Simulation summary

Ag<sub>6</sub>InSn [P-6m2], Sb<sub>Sn</sub>, site fraction 1/6 / r2SCAN+SOC (remark: doubtful: it includes the strain energy of another functional's geometry) / substitution energy 0.18 eV
SiSe<sub>2</sub> [P2<sub>1</sub>/c], Ru<sub>Si</sub> (site 2 of 2), site fraction 1/8 / DFT-LDA (remark: doubtful: it includes the strain energy of another functional's geometry) / substitution energy 1.98 eV
BaAu<sub>2</sub>In [R-3m], La<sub>Ba</sub>, site fraction 1/8 / PET-OMAD-S (machine-learned potential) / substitution energy -0.13 eV
Sn<sub>2</sub>Te<sub>3</sub> [R-3m], Se<sub>Te</sub> (3-fold site), site fraction 1/21 / PET-OMAD-S (machine-learned potential) (remark: doubtful: it includes the strain energy of another functional's geometry) / substitution energy -0.25 eV
Ti<sub>12</sub>AgZn<sub>3</sub> [P4/mmm], Li<sub>Zn</sub> (site 1 of 2), site fraction 1/6 / GGA-PBEsol / substitution energy 1.83 eV
Zr<sub>2</sub>InC [R-3m], Mg<sub>In</sub>, site fraction 1/7 / HSE06 hybrid DFT / substitution energy 0.99 eV
CrMnRh<sub>4</sub>Al<sub>2</sub> [P4/mmm], W<sub>Cr</sub>, site fraction 1/4 / N12 (remark: doubtful: it includes the strain energy of another functional's geometry) / substitution energy 0.26 eV
Ti<sub>2</sub>Mo<sub>2</sub>Ru [I4/mmm], Sc<sub>Ti</sub>, site fraction 1/10 / r2SCAN meta-GGA / substitution energy 0.73 eV